Relaxed structures from a DFT study of the N vacancy at the threading edge (a-type) dislocation in GaN (P63mc)

They can include metastable forms and reference structures, such as a clean host or a free molecule. Learned potentials proposed many of the starting structures, and made any amorphous part.

The defect in the dipole's cell (Ga340N339, charge +2, net moment 1 μB), relaxed in r2SCAN:
679
Lattice="27.1075 0 -0.0001 1.6682 27.6389 -0.0003 0 0 10.3674" pbc="T T T"
Ga 16.122 0.281 -0.001
Ga 12.718 0.479 -0.001
Ga 9.315 0.662 -0.001
Ga 7.634 3.447 -0.001
Ga 26.853 19.946 -0.001
Ga 15.456 19.966 0
Ga 12.351 20.105 -0.001
Ga 21.137 22.299 0.019
Ga 19.439 25.127 0.005
Ga 22.847 25.105 0.004
Ga 16.009 25.345 0.001
Ga 26.283 25.287 0.001
Ga 2.577 25.46 -0.001
Ga 12.623 25.531 -0.001
Ga 21.157 19.028 0.353
N 18.019 8.421 1.943
N 21.158 8.375 1.942
N 24.302 8.427 1.942
N 14.92 8.562 1.943
N 27.411 8.576 1.942
N 3.327 8.803 1.934
N 11.902 8.779 1.937
N 6.138 9.201 1.891
N 9.088 9.178 1.894
N 19.622 11.165 1.934
N 22.695 11.165 1.933
N 16.583 11.307 1.937
N 25.739 11.308 1.935
N 1.626 11.543 1.936
N 13.594 11.533 1.937
N 4.561 11.836 1.923
N 10.663 11.821 1.925
N 7.617 11.949 1.921
N 21.157 13.896 1.921
N 18.149 14.034 1.929
N 24.169 14.027 1.928
N 15.181 14.294 1.937
N 27.14 14.292 1.935
N 3.015 14.532 1.933
N 12.203 14.527 1.934
N 6.069 14.667 1.932
N 9.158 14.665 1.932
N 19.692 16.699 1.913
N 22.621 16.688 1.912
N 16.776 17.048 1.935
N 25.539 17.034 1.934
N 1.439 17.251 1.937
N 13.773 17.259 1.938
N 4.505 17.389 1.938
N 7.612 17.438 1.938
N 10.716 17.394 1.939
N 18.569 19.767 1.939
N 23.739 19.752 1.937
N 26.825 19.945 1.942
N 15.485 19.968 1.944
N 2.854 20.086 1.944
N 12.36 20.104 1.945
N 6.023 20.166 1.945
N 9.2 20.173 1.945
N 16.13 0.246 1.967
N 19.482 0.161 1.966
N 22.832 0.194 1.965
N 26.235 0.344 1.962
N 12.725 0.446 1.966
N 2.538 0.518 1.963
N 9.318 0.641 1.97
N 5.943 0.668 1.969
N 17.84 2.913 1.96
N 21.153 2.885 1.958
N 24.483 2.944 1.959
N 14.5 3.029 1.963
N 0.752 3.085 1.96
N 11.097 3.232 1.968
N 4.171 3.273 1.966
N 7.636 3.443 1.981
N 19.526 5.621 1.953
N 22.788 5.628 1.952
N 16.261 5.694 1.956
N 26.071 5.715 1.954
N 12.959 5.847 1.962
N 2.292 5.879 1.961
N 9.555 6.121 1.976
N 5.709 6.154 1.974
N 21.141 22.203 1.997
N 17.564 22.533 1.968
N 24.73 22.502 1.966
N 14.194 22.742 1.959
N 28.114 22.696 1.957
N 4.326 22.831 1.954
N 7.614 22.89 1.954
N 10.894 22.861 1.956
N 19.451 25.081 1.977
N 22.837 25.058 1.976
N 26.277 25.246 1.965
N 16.018 25.308 1.967
N 2.573 25.424 1.96
N 12.628 25.504 1.964
N 5.943 25.561 1.961
N 9.283 25.593 1.962
Ga 19.824 18.492 2.549
Ga 22.486 18.479 2.549
Ga 19.491 2.016 2.589
Ga 22.826 2.046 2.589
Ga 16.152 2.1 2.59
Ga 26.199 2.181 2.59
Ga 12.763 2.291 2.593
Ga 2.495 2.356 2.593
Ga 5.927 2.525 2.597
Ga 9.337 2.499 2.598
Ga 21.158 4.727 2.587
Ga 17.879 4.756 2.588
Ga 24.446 4.784 2.587
Ga 0.662 4.917 2.589
Ga 14.579 4.869 2.589
Ga 4.056 5.105 2.596
Ga 11.205 5.068 2.596
Ga 7.645 5.301 2.635
Ga 16.425 7.531 2.589
Ga 19.575 7.459 2.588
Ga 22.744 7.466 2.587
Ga 25.903 7.55 2.588
Ga 1.905 7.698 2.589
Ga 13.325 7.672 2.59
Ga 4.913 7.904 2.587
Ga 10.315 7.88 2.59
Ga 21.159 10.204 2.587
Ga 18.064 10.253 2.588
Ga 24.257 10.258 2.588
Ga 15.017 10.403 2.589
Ga 27.31 10.415 2.588
Ga 3.195 10.646 2.586
Ga 12.028 10.627 2.587
Ga 6.113 10.994 2.59
Ga 9.111 10.978 2.591
Ga 19.618 12.979 2.586
Ga 22.697 12.979 2.586
Ga 16.589 13.139 2.586
Ga 25.732 13.139 2.585
Ga 1.601 13.39 2.584
Ga 13.616 13.382 2.585
Ga 10.645 13.641 2.589
Ga 4.576 13.653 2.588
Ga 7.613 13.755 2.589
Ga 21.154 15.677 2.589
Ga 18.129 15.847 2.59
Ga 24.185 15.838 2.589
Ga 15.198 16.142 2.585
Ga 27.121 16.137 2.584
Ga 3.012 16.362 2.587
Ga 12.204 16.36 2.588
Ga 6.07 16.49 2.588
Ga 9.153 16.489 2.588
Ga 16.922 18.886 2.588
Ga 25.387 18.869 2.586
Ga 1.337 19.084 2.586
Ga 13.872 19.094 2.587
Ga 4.462 19.22 2.586
Ga 10.759 19.225 2.587
Ga 7.613 19.268 2.586
Ga 19.176 21.539 2.608
Ga 23.118 21.519 2.611
Ga 15.798 21.785 2.588
Ga 26.502 21.757 2.588
Ga 2.708 21.912 2.585
Ga 12.504 21.934 2.586
Ga 5.985 21.997 2.586
Ga 9.243 22.005 2.586
Ga 21.142 24.146 2.587
Ga 24.613 24.341 2.591
Ga 17.673 24.377 2.591
Ga 28.026 24.526 2.589
Ga 14.274 24.579 2.59
Ga 4.288 24.665 2.588
Ga 7.618 24.727 2.588
Ga 10.933 24.699 2.589
Ga 22.826 26.936 2.59
Ga 19.464 26.96 2.59
Ga 26.235 27.088 2.59
Ga 16.055 27.156 2.591
Ga 2.537 27.26 2.591
Ga 5.933 27.404 2.591
Ga 9.292 27.441 2.591
Ga 12.653 27.351 2.592
Ga 7.606 8.446 2.716
N 21.158 4.746 4.545
N 17.879 4.774 4.546
N 24.447 4.807 4.545
N 0.661 4.945 4.548
N 14.579 4.892 4.55
N 16.427 7.531 4.535
N 19.576 7.464 4.535
N 22.744 7.472 4.534
N 25.901 7.553 4.533
N 1.898 7.693 4.529
N 13.332 7.664 4.531
N 4.897 7.887 4.52
N 10.328 7.863 4.523
N 7.604 8.16 4.511
N 18.058 10.246 4.529
N 21.158 10.202 4.528
N 24.262 10.253 4.528
N 15.006 10.385 4.53
N 27.32 10.398 4.528
N 3.21 10.624 4.527
N 12.013 10.603 4.529
N 6.13 10.949 4.507
N 9.093 10.93 4.509
N 19.613 12.976 4.522
N 22.7 12.977 4.521
N 16.572 13.119 4.524
N 25.748 13.12 4.523
N 1.62 13.364 4.527
N 13.597 13.355 4.529
N 4.593 13.625 4.521
N 10.628 13.612 4.522
N 7.613 13.73 4.519
N 21.154 15.694 4.515
N 18.115 15.829 4.519
N 24.199 15.82 4.517
N 15.184 16.114 4.528
N 27.135 16.111 4.526
N 3.025 16.341 4.528
N 12.192 16.337 4.529
N 6.075 16.474 4.527
N 9.148 16.471 4.528
N 19.716 18.486 4.452
N 22.595 18.469 4.45
N 16.887 18.867 4.527
N 25.423 18.85 4.524
N 1.35 19.071 4.533
N 13.859 19.079 4.535
N 4.466 19.213 4.535
N 10.755 19.216 4.536
N 7.613 19.263 4.535
N 2.701 21.925 4.548
N 12.511 21.942 4.549
N 5.984 22.009 4.545
N 9.246 22.015 4.546
N 19.49 2.04 4.553
N 16.147 2.129 4.554
N 22.829 2.075 4.552
N 26.202 2.217 4.551
N 12.757 2.326 4.558
N 2.499 2.394 4.556
N 9.332 2.528 4.568
N 5.93 2.554 4.567
N 4.057 5.14 4.559
N 11.202 5.101 4.561
N 7.639 5.322 4.595
N 19.21 21.528 4.582
N 23.076 21.504 4.582
N 15.813 21.792 4.558
N 26.484 21.766 4.557
N 21.139 24.181 4.564
N 17.675 24.404 4.561
N 24.607 24.369 4.559
N 14.275 24.604 4.555
N 28.023 24.557 4.553
N 4.289 24.692 4.551
N 7.619 24.749 4.551
N 10.934 24.72 4.552
N 19.458 26.988 4.56
N 22.83 26.964 4.56
N 26.237 27.123 4.554
N 16.05 27.189 4.558
N 2.54 27.297 4.554
N 5.937 27.435 4.556
N 12.649 27.381 4.558
N 9.291 27.467 4.558
Ga 19.482 0.193 5.183
Ga 22.84 0.232 5.182
Ga 16.121 0.283 5.183
Ga 26.24 0.382 5.182
Ga 12.717 0.479 5.183
Ga 2.541 0.553 5.182
Ga 5.942 0.689 5.182
Ga 9.315 0.662 5.183
Ga 17.84 2.935 5.179
Ga 21.155 2.908 5.179
Ga 24.486 2.972 5.178
Ga 0.752 3.115 5.179
Ga 14.498 3.055 5.18
Ga 4.171 3.302 5.18
Ga 11.094 3.26 5.181
Ga 7.634 3.447 5.183
Ga 19.529 5.631 5.176
Ga 22.787 5.64 5.176
Ga 16.267 5.701 5.176
Ga 26.066 5.726 5.174
Ga 2.283 5.886 5.172
Ga 12.966 5.851 5.174
Ga 9.551 6.127 5.173
Ga 5.713 6.162 5.172
Ga 18.021 8.414 5.178
Ga 21.158 8.371 5.177
Ga 24.3 8.422 5.177
Ga 14.925 8.547 5.179
Ga 27.406 8.563 5.177
Ga 3.317 8.787 5.179
Ga 11.911 8.761 5.18
Ga 9.058 9.134 5.169
Ga 6.165 9.158 5.167
Ga 19.619 11.153 5.179
Ga 22.698 11.153 5.178
Ga 16.573 11.286 5.178
Ga 25.749 11.289 5.177
Ga 1.635 11.522 5.176
Ga 13.584 11.51 5.177
Ga 4.578 11.815 5.176
Ga 10.646 11.799 5.177
Ga 7.616 11.935 5.177
Ga 21.157 13.887 5.182
Ga 18.129 14.005 5.179
Ga 24.188 13.999 5.178
Ga 15.16 14.267 5.177
Ga 27.161 14.266 5.176
Ga 3.033 14.512 5.178
Ga 12.185 14.506 5.179
Ga 6.075 14.657 5.179
Ga 9.15 14.655 5.179
Ga 19.664 16.677 5.179
Ga 22.649 16.666 5.178
Ga 16.745 17.021 5.181
Ga 25.57 17.008 5.18
Ga 1.456 17.233 5.18
Ga 13.756 17.239 5.181
Ga 4.513 17.382 5.18
Ga 7.612 17.434 5.18
Ga 10.707 17.384 5.181
Ga 23.845 19.74 5.185
Ga 18.466 19.759 5.186
Ga 26.857 19.943 5.182
Ga 15.453 19.964 5.183
Ga 2.864 20.089 5.18
Ga 12.35 20.104 5.181
Ga 6.026 20.171 5.18
Ga 9.198 20.177 5.18
Ga 21.131 22.339 5.242
Ga 24.732 22.543 5.202
Ga 17.557 22.573 5.202
Ga 28.116 22.725 5.185
Ga 14.191 22.766 5.185
Ga 4.327 22.853 5.181
Ga 7.615 22.908 5.18
Ga 10.893 22.878 5.181
Ga 19.436 25.133 5.189
Ga 22.85 25.11 5.189
Ga 16.008 25.346 5.187
Ga 26.284 25.288 5.187
Ga 2.578 25.46 5.183
Ga 12.623 25.531 5.183
Ga 5.946 25.587 5.182
Ga 9.282 25.616 5.182
Ga 21.16 19.192 5.366
N 19.482 0.168 7.15
N 22.836 0.202 7.148
N 26.235 0.345 7.146
N 2.538 0.519 7.147
N 17.84 2.916 7.143
N 21.153 2.888 7.142
N 24.484 2.947 7.142
N 14.499 3.031 7.146
N 0.753 3.085 7.144
N 19.526 5.623 7.136
N 22.788 5.63 7.136
N 16.261 5.695 7.139
N 26.072 5.717 7.138
N 12.958 5.848 7.146
N 2.292 5.879 7.144
N 18.02 8.423 7.127
N 21.158 8.377 7.126
N 24.301 8.429 7.126
N 14.92 8.562 7.127
N 27.411 8.575 7.125
N 3.328 8.802 7.118
N 11.901 8.778 7.121
N 6.138 9.2 7.074
N 9.088 9.177 7.077
N 19.624 11.17 7.118
N 22.694 11.17 7.117
N 16.582 11.306 7.12
N 25.74 11.307 7.119
N 1.627 11.541 7.119
N 13.592 11.531 7.121
N 4.562 11.835 7.107
N 10.662 11.82 7.108
N 7.617 11.949 7.105
N 21.157 13.916 7.109
N 18.145 14.032 7.111
N 24.173 14.024 7.11
N 15.176 14.29 7.12
N 27.145 14.287 7.119
N 3.017 14.53 7.116
N 12.201 14.526 7.117
N 6.069 14.666 7.115
N 9.157 14.665 7.116
N 19.677 16.729 7.102
N 22.638 16.716 7.101
N 16.755 17.042 7.121
N 25.561 17.027 7.12
N 1.449 17.249 7.121
N 13.764 17.257 7.122
N 4.509 17.389 7.121
N 7.612 17.438 7.122
N 10.712 17.393 7.122
N 21.162 19.496 7.143
N 23.876 19.749 7.118
N 18.436 19.769 7.12
N 15.434 19.975 7.124
N 26.877 19.951 7.122
N 2.872 20.089 7.126
N 12.342 20.107 7.127
N 6.028 20.167 7.128
N 9.195 20.174 7.128
N 14.191 22.745 7.144
N 28.115 22.699 7.142
N 4.327 22.833 7.138
N 7.614 22.891 7.138
N 10.892 22.863 7.14
N 26.276 25.249 7.149
N 2.573 25.426 7.144
N 12.627 25.506 7.147
N 5.943 25.562 7.144
N 9.283 25.595 7.146
N 16.126 0.254 7.15
N 12.724 0.447 7.15
N 9.317 0.642 7.154
N 5.943 0.669 7.153
N 11.096 3.233 7.152
N 4.171 3.273 7.15
N 7.636 3.443 7.165
N 9.555 6.121 7.159
N 5.71 6.154 7.157
N 21.135 22.317 7.193
N 17.568 22.538 7.16
N 24.722 22.505 7.159
N 19.444 25.106 7.16
N 22.843 25.082 7.159
N 16.017 25.311 7.151
Ga 19.491 2.021 7.773
Ga 16.15 2.105 7.774
Ga 22.828 2.051 7.773
Ga 26.199 2.183 7.774
Ga 12.762 2.292 7.777
Ga 2.495 2.356 7.777
Ga 5.927 2.525 7.781
Ga 9.337 2.499 7.781
Ga 21.158 4.73 7.771
Ga 17.879 4.758 7.772
Ga 24.447 4.786 7.771
Ga 0.663 4.917 7.773
Ga 14.578 4.871 7.773
Ga 4.056 5.105 7.779
Ga 11.205 5.069 7.78
Ga 7.645 5.301 7.819
Ga 16.425 7.532 7.772
Ga 19.575 7.46 7.771
Ga 22.744 7.467 7.771
Ga 25.903 7.551 7.771
Ga 1.906 7.698 7.772
Ga 13.325 7.672 7.773
Ga 4.913 7.903 7.771
Ga 10.314 7.879 7.773
Ga 21.159 10.207 7.77
Ga 18.065 10.256 7.771
Ga 24.256 10.261 7.77
Ga 15.017 10.403 7.772
Ga 27.31 10.414 7.771
Ga 3.196 10.644 7.77
Ga 12.027 10.625 7.771
Ga 6.114 10.993 7.774
Ga 9.111 10.977 7.774
Ga 19.62 12.988 7.768
Ga 22.695 12.988 7.768
Ga 16.587 13.138 7.769
Ga 25.734 13.137 7.768
Ga 1.605 13.386 7.768
Ga 13.613 13.379 7.769
Ga 10.644 13.64 7.773
Ga 4.578 13.651 7.772
Ga 7.613 13.754 7.773
Ga 21.155 15.716 7.758
Ga 18.125 15.849 7.759
Ga 24.19 15.838 7.758
Ga 15.186 16.135 7.77
Ga 27.133 16.13 7.769
Ga 3.019 16.36 7.771
Ga 12.198 16.358 7.771
Ga 6.072 16.489 7.772
Ga 9.151 16.488 7.772
Ga 19.721 18.525 7.795
Ga 22.593 18.507 7.794
Ga 16.859 18.887 7.773
Ga 25.452 18.868 7.772
Ga 1.365 19.084 7.772
Ga 13.845 19.094 7.773
Ga 4.471 19.22 7.77
Ga 10.75 19.225 7.771
Ga 7.613 19.268 7.77
Ga 19.219 21.499 7.76
Ga 23.065 21.471 7.759
Ga 15.801 21.784 7.767
Ga 26.496 21.755 7.766
Ga 2.709 21.913 7.768
Ga 12.503 21.935 7.769
Ga 5.985 21.998 7.769
Ga 9.243 22.006 7.77
Ga 21.14 24.188 7.78
Ga 24.606 24.34 7.774
Ga 17.677 24.378 7.775
Ga 28.025 24.528 7.773
Ga 14.274 24.581 7.773
Ga 4.288 24.667 7.772
Ga 7.618 24.728 7.772
Ga 10.932 24.7 7.772
Ga 22.831 26.947 7.774
Ga 19.459 26.972 7.775
Ga 26.235 27.09 7.774
Ga 16.055 27.158 7.775
Ga 2.537 27.261 7.774
Ga 5.933 27.405 7.774
Ga 9.291 27.441 7.775
Ga 12.653 27.352 7.775
Ga 7.606 8.445 7.9
N 19.49 2.039 9.737
N 16.147 2.128 9.739
N 22.829 2.074 9.736
N 26.202 2.216 9.735
N 12.757 2.325 9.742
N 2.499 2.394 9.74
N 21.158 4.745 9.729
N 17.879 4.773 9.73
N 24.447 4.806 9.729
N 0.661 4.944 9.731
N 14.579 4.892 9.734
N 4.057 5.139 9.743
N 11.201 5.101 9.745
N 16.427 7.53 9.718
N 19.575 7.463 9.719
N 22.744 7.471 9.718
N 25.901 7.552 9.716
N 1.899 7.692 9.712
N 13.331 7.663 9.715
N 4.897 7.887 9.704
N 10.328 7.863 9.707
N 7.604 8.16 9.695
N 18.057 10.244 9.712
N 21.158 10.2 9.712
N 24.263 10.25 9.711
N 15.005 10.383 9.713
N 27.322 10.396 9.712
N 3.21 10.624 9.71
N 12.013 10.603 9.713
N 6.13 10.949 9.691
N 9.093 10.93 9.693
N 19.61 12.97 9.705
N 22.704 12.971 9.704
N 16.567 13.112 9.708
N 25.753 13.114 9.707
N 1.621 13.364 9.711
N 13.596 13.355 9.713
N 4.593 13.625 9.705
N 10.627 13.612 9.706
N 7.613 13.73 9.702
N 21.154 15.679 9.687
N 18.1 15.812 9.692
N 24.214 15.803 9.691
N 15.182 16.115 9.714
N 27.136 16.112 9.713
N 3.025 16.341 9.712
N 12.191 16.337 9.713
N 6.075 16.474 9.711
N 9.148 16.472 9.712
N 22.602 18.437 9.717
N 19.706 18.453 9.719
N 16.889 18.871 9.721
N 25.419 18.855 9.719
N 1.35 19.072 9.721
N 13.859 19.08 9.723
N 4.466 19.214 9.72
N 10.755 19.217 9.721
N 7.613 19.263 9.72
N 19.214 21.522 9.747
N 23.07 21.5 9.746
N 15.814 21.792 9.739
N 26.483 21.766 9.737
N 2.701 21.925 9.731
N 12.512 21.942 9.732
N 5.984 22.009 9.729
N 9.246 22.015 9.729
N 17.677 24.405 9.746
N 24.605 24.37 9.744
N 14.275 24.605 9.74
N 28.023 24.557 9.737
N 4.288 24.692 9.735
N 7.619 24.749 9.735
N 10.934 24.72 9.736
N 19.458 26.986 9.747
N 22.83 26.962 9.746
N 26.237 27.123 9.738
N 16.05 27.189 9.742
N 2.539 27.297 9.738
N 5.937 27.435 9.74
N 12.649 27.381 9.742
N 9.291 27.467 9.742
N 9.332 2.528 9.752
N 5.93 2.554 9.751
N 7.639 5.322 9.778
N 21.139 24.175 9.766
Ga 19.482 0.192 10.366
Ga 22.839 0.231 10.366
Ga 26.24 0.382 10.366
Ga 2.541 0.552 10.366
Ga 5.942 0.689 10.366
Ga 17.84 2.935 10.363
Ga 21.155 2.908 10.363
Ga 24.486 2.971 10.362
Ga 0.752 3.114 10.363
Ga 14.498 3.054 10.364
Ga 4.171 3.302 10.364
Ga 11.094 3.26 10.364
Ga 19.529 5.63 10.36
Ga 22.787 5.639 10.36
Ga 16.267 5.7 10.36
Ga 26.066 5.726 10.358
Ga 2.284 5.886 10.356
Ga 12.966 5.851 10.357
Ga 9.551 6.127 10.357
Ga 5.713 6.162 10.356
Ga 18.021 8.412 10.361
Ga 21.158 8.37 10.361
Ga 24.301 8.42 10.36
Ga 14.925 8.546 10.363
Ga 27.407 8.561 10.361
Ga 3.317 8.786 10.363
Ga 11.911 8.76 10.364
Ga 9.058 9.134 10.353
Ga 6.165 9.158 10.351
Ga 19.618 11.148 10.361
Ga 22.699 11.149 10.361
Ga 16.571 11.282 10.362
Ga 25.751 11.285 10.361
Ga 1.635 11.522 10.36
Ga 13.584 11.51 10.361
Ga 4.578 11.815 10.36
Ga 10.645 11.799 10.361
Ga 7.616 11.935 10.361
Ga 21.157 13.875 10.358
Ga 18.123 13.995 10.362
Ga 24.194 13.989 10.361
Ga 15.159 14.266 10.36
Ga 27.161 14.266 10.359
Ga 3.033 14.513 10.362
Ga 12.184 14.507 10.363
Ga 6.075 14.657 10.363
Ga 9.15 14.655 10.363
Ga 19.651 16.63 10.356
Ga 22.662 16.62 10.356
Ga 16.748 17.021 10.361
Ga 25.566 17.009 10.36
Ga 1.456 17.234 10.364
Ga 13.756 17.239 10.365
Ga 4.513 17.382 10.365
Ga 7.612 17.434 10.364
Ga 10.707 17.384 10.365
Ga 18.482 19.768 10.356
Ga 23.825 19.751 10.354
Ga 2.863 20.09 10.366
Ga 6.026 20.172 10.365
Ga 9.198 20.177 10.365
Ga 24.725 22.538 10.363
Ga 17.564 22.568 10.364
Ga 28.114 22.725 10.365
Ga 14.192 22.765 10.365
Ga 4.327 22.853 10.364
Ga 7.615 22.908 10.364
Ga 10.894 22.878 10.364
Ga 5.946 25.587 10.365
Ga 9.282 25.615 10.366
